{"formula": "BaPbBr", "sg": "R-3m", "xc": "rev-vdW-DF2", "B0 [GPa]": 28}